Calculated properties

formula	symmetry	method	result
EuAsO4	I41/amd	DFT-r2SCAN	4p orbital population per As atom (occupied states) 1.2; normalized first moment of the occupied As 4p projected density of states about the VBM -4.56 eV; 2p orbital population per O atom (occupied states) 4.9; normalized first moment of the occupied O 2p projected density of states about the VBM -2.18 eV
orthorhombic LaOSe	Cmce, No. 64	DFT-r2SCAN	5d orbital population per La atom (occupied states) 1.2; normalized first moment of the occupied La 5d projected density of states about the VBM -4.08 eV; 4f orbital population per La atom (occupied states) 0.2; normalized first moment of the occupied La 4f projected density of states about the VBM -3.29 eV; 2p orbital population per O atom (occupied states) 4.7; normalized first moment of the occupied O 2p projected density of states about the VBM -3.93 eV
SrSbS2F	P-1	r²SCAN+rVV10	5s orbital population per Sb atom (occupied states) 1.8; normalized first moment of the occupied Sb 5s projected density of states about the VBM -8.03 eV; 5p orbital population per Sb atom (occupied states) 2.3; normalized first moment of the occupied Sb 5p projected density of states about the VBM -3.07 eV; 3p orbital population per S atom (occupied states) 4.8; normalized first moment of the occupied S 3p projected density of states about the VBM -1.77 eV
orthorhombic Np3CeO8	Cmmm, No. 65	r²SCAN+U	5f orbital population per Np atom (occupied states) 3.7; normalized first moment of the occupied Np 5f projected density of states about the VBM -0.99 eV; 2p orbital population per O atom (occupied states) 4.7; normalized first moment of the occupied O 2p projected density of states about the VBM -3.23 eV
orthorhombic caesium tetrachlorocobaltate	Pnma, No. 62	r²SCAN+U+rVV10	5p orbital population per Cs atom (occupied states) 6.0; normalized first moment of the occupied Cs 5p projected density of states about the VBM -6.43 eV; 3d orbital population per Co atom (occupied states) 7.2; normalized first moment of the occupied Co 3d projected density of states about the VBM -2.68 eV; 3p orbital population per Cl atom (occupied states) 5.7; normalized first moment of the occupied Cl 3p projected density of states about the VBM -1.58 eV
tetragonal Zn4Pt5Zr	P4/mmm, No. 123	DFT-r2SCAN	4d orbital population per Zr atom (occupied states) 3.0; band center ε_4d − E_F of occupied Zr states -2.79 eV; 5d orbital population per Pt atom (occupied states) 9.2; band center ε_5d − E_F of occupied Pt states -3.65 eV; 3d orbital population per Zn atom (occupied states) 10; band center ε_3d − E_F of occupied Zn states -7.59 eV
orthorhombic Ru5WV2	Pbam, No. 55	DFT-r2SCAN	3d orbital population per V atom (occupied states) 3.7; band center ε_3d − E_F of occupied V states -2.66 eV; 5d orbital population per W atom (occupied states) 4.7; band center ε_5d − E_F of occupied W states -4.10 eV; 4d orbital population per Ru atom (occupied states) 7.3; band center ε_4d − E_F of occupied Ru states -3.25 eV
tetragonal Fe4Hf4Ge7	I4/mmm, No. 139	DFT-r2SCAN	5d orbital population per Hf atom (occupied states) 3.2; band center ε_5d − E_F of occupied Hf states -2.78 eV; 3d orbital population per Fe atom (occupied states) 6.9; band center ε_3d − E_F of occupied Fe states -2.55 eV; 4s orbital population per Ge atom (occupied states) 1.4; band center ε_4s − E_F of occupied Ge states -9.35 eV
orthorhombic SnCuLaTeSe2	Cmcm, No. 63	r²SCAN+rVV10	5d orbital population per La atom (occupied states) 1.9; 4f orbital population per La atom (occupied states) 0.2; normalized first moment of the occupied La 4f projected density of states about the VBM -1.43 eV; 3d orbital population per Cu atom (occupied states) 9.8; normalized first moment of the occupied Cu 3d projected density of states about the VBM -2.15 eV; 5s orbital population per Sn atom (occupied states) 1.9
Tl2Np3TeO12	P-1	r²SCAN+U	6s orbital population per Tl atom (occupied states) 1.9; normalized first moment of the occupied Tl 6s projected density of states about the VBM -3.74 eV; 6p orbital population per Tl atom (occupied states) 0.4; normalized first moment of the occupied Tl 6p projected density of states about the VBM -2.95 eV; 6d orbital population per Np atom (occupied states) 1.6; normalized first moment of the occupied Np 6d projected density of states about the VBM -4.10 eV
tetragonal Fe4CaB4	P42/n, No. 86	DFT-r2SCAN	3d orbital population per Fe atom (occupied states) 6.8; band center ε_3d − E_F of occupied Fe states -2.56 eV; 2p orbital population per B atom (occupied states) 2.8; band center ε_2p − E_F of occupied B states -3.91 eV
Hf3Pd3Al2	P63/mcm	DFT-r2SCAN	5d orbital population per Hf atom (occupied states) 2.9; band center ε_5d − E_F of occupied Hf states -2.36 eV; 4d orbital population per Pd atom (occupied states) 9.2; band center ε_4d − E_F of occupied Pd states -4.24 eV; 3p orbital population per Al atom (occupied states) 2.4; band center ε_3p − E_F of occupied Al states -3.59 eV
orthorhombic GaNbTi2	Cmcm, No. 63	DFT-r2SCAN	3d orbital population per Ti atom (occupied states) 2.9; band center ε_3d − E_F of occupied Ti states -1.31 eV; 4d orbital population per Nb atom (occupied states) 4.5; band center ε_4d − E_F of occupied Nb states -1.49 eV; 4s orbital population per Ga atom (occupied states) 1.2; band center ε_4s − E_F of occupied Ga states -6.84 eV
orthorhombic LiInC2N4	Pbcn, No. 60	DFT-r2SCAN	5s orbital population per In atom (occupied states) 0.6; normalized first moment of the occupied In 5s projected density of states about the VBM -6.70 eV; 5p orbital population per In atom (occupied states) 0.9; normalized first moment of the occupied In 5p projected density of states about the VBM -5.49 eV; 2p orbital population per C atom (occupied states) 1.9; normalized first moment of the occupied C 2p projected density of states about the VBM -4.81 eV
Ca2Rh2Zn	Immm	DFT-r2SCAN	4d orbital population per Rh atom (occupied states) 8.9; band center ε_4d − E_F of occupied Rh states -1.78 eV; 3d orbital population per Zn atom (occupied states) 10; band center ε_3d − E_F of occupied Zn states -6.91 eV
orthorhombic FeMo2Nb3	Cmmm, No. 65	DFT-r2SCAN	4d orbital population per Nb atom (occupied states) 4.2; band center ε_4d − E_F of occupied Nb states -2.27 eV; 4d orbital population per Mo atom (occupied states) 5.3; band center ε_4d − E_F of occupied Mo states -2.15 eV; 3d orbital population per Fe atom (occupied states) 6.7; band center ε_3d − E_F of occupied Fe states -2.28 eV